First-principles data

PBE predicts that the (110) facet of RuFe2Ni [No. 123] (film thickness 6.3 Å) has a magnetic moment of 1.93 μ_B/atom.

HSE06 gives an ultrathin sheet of Ti2VSnS4Se4 a magnetic moment of 0.08 μ_B/atom.

PBE predicts that RhCo [P-6m2] has a magnetic moment of 1.25 μ_B/atom.

PBE predicts that the (110) facet of MnNiAl2 [No. 123] (film thickness 4.0 Å) has a magnetic moment of 0.82 μ_B/atom.

PBEsol gives the (0001) facet of Co3Ga [No. 194] (film thickness 6.1 Å) a magnetic moment of 1.10 μ_B/atom.

LDA gives an ultrathin sheet of NiIBr a magnetic moment of 0.63 μ_B/atom.

r²SCAN+rVV10 gives the (11-20) facet of Tl2VCS [No. 187] (film thickness 5.1 Å) (remark: doubtful) a magnetic moment of 0.20 μ_B/atom.

PBE gives the (001) surface of MnTe2 [Pa-3] (12.6 Å film) a magnetic moment of 0.69 μ_B/atom.